DFT results

With r2SCAN meta-GGA, we obtain for Mn18Be8AlSi27 (space group P4mm) a volume of 10.6 Å³ per atom.

With r2SCAN+rVV10, we obtain for orthorhombic VWN₃ (space group Pca2₁) a volume of 9.6 Å³ per atom.